DFT results

When Tl4La3CeSe8 (R-3m) is calculated with r²SCAN+rVV10, the E_form is -1.63 eV/atom.